With r2SCAN+rVV10, we obtain for VCu₃SeS₃ [R3m, #160] (temperature: 300, grain: 50) a lattice thermal conductivity along c at 300 K by the Boltzmann equation in r2SCAN of 11.58 W/(m K) and a share of the lattice thermal conductivity in r2SCAN with dispersion forces at 300 K that is left in grains of 50 nm of 30 %.
With r2SCAN+rVV10, we obtain for Cu2AuTaTe4 [P-3m1] a net moment of 0.00 μB/atom.
With r2SCANh, we obtain for Na2Ge3P3 [C2/m] a calculated band gap of 1.94 eV.
Calculations on a (110)-oriented intermetallic ErNbRuOs surface [F4̄3m, #216] with DFT-r2SCAN yield a surface energy of 2.12 J/m2.
Calculations on intermetallic TiNb₄Al [P4/mmm, #123] with DFT (LDA) yield a net moment of 0.00 μB/atom.
Calculations on the platinum sulfide Pt₃S₂ [Cmmm, #65] with r2SCAN+rVV10 yield a width of the hyperbolic range of photon energy of 0.58 eV, a chroma C* of 5, a lightness L* of 79, a redness a* of -1, a yellowness b* of 5 and a least plasma energy over polarisations of 3.18 eV.
With DFT-r2SCAN, we obtain for the thulium bismuth oxide Tm₆BiO₁₂ [R3̄, #148] an energy of formation of -3.33 eV/atom.
Calculations on intermetallic KPtBi [P2₁3, #198] with HSE06, intrinsic part, bands filled at 300 K yield a spin Hall conductivity in HSE06 of 217 ħ/e S/cm and a spin Hall conductivity in HSE06 with the spin along its own flow of 26 ħ/e S/cm.
Calculations on Cu4MgNb2Te8 [C2] (temperature: 600, bands: hse06, carriers: holes, doping: 19) with strained cells' levels (r2SCAN, without spin-orbit coupling) yield a holes' deformation potential of 0.6 eV.
Calculations on Ca3As2O6 [P-1] with Boltzmann equation in r2SCAN yield a share of the lattice thermal conductivity that is tunnelling between modes at 300 K by the Boltzmann equation in r2SCAN of 26.54 %, a ratio of the best direction's lattice thermal conductivity to the worst's at 300 K by the Boltzmann equation in r2SCAN of 1.50, a lattice thermal conductivity in its worst direction at 300 K by the Boltzmann equation in r2SCAN of 1.49 W/(m K), a mean width of the phonons, as a share of their frequency, in r2SCAN at 300 K of 3.1 % and a mean lattice thermal conductivity at 300 K by the Boltzmann equation in r2SCAN of 1.91 W/(m K).
With DFT-HSE06, we obtain for BaSrAlTaO6 [F-43m] (temperature: 300) a lattice thermal conductivity in its best direction at 300 K by the Boltzmann equation in HSE06 of 7.09 W/(m K), a mean lattice thermal conductivity with one isotope of each element at 300 K by the Boltzmann equation in HSE06 of 7.10 W/(m K), a share of the heat-carrying phonons' scattering that is by four-phonon collisions at 300 K by the Boltzmann equation in HSE06 of 9.6 %, a free path beyond which half of the heat is carried at 300 K by the Boltzmann equation in HSE06 of 39.2 nm, a lattice thermal conductivity along a at 300 K by the Boltzmann equation in HSE06 of 7.09 W/(m K) and a lattice thermal conductivity along b at 300 K by the Boltzmann equation in HSE06 of 7.09 W/(m K).
In experiments on V2O5 (Pmmn), the bulk modulus is 50 GPa. With r2SCAN+rVV10, we obtain for the vanadium oxide V₂O₅ [C2/m, #12] a bulk modulus of 59 GPa.